hexagonal Sr2NiCu [P6_3/mmc], (10-10) surface, 7.2 Å thick by r²SCAN (remark: doubtful) -> electronic density of states near the Fermi level (within about 0.2 eV) 0.749 states/eV per atom
AuCu4Mg2Zn2 [Imm2] by HSE -> enthalpy of formation -0.14 eV/atom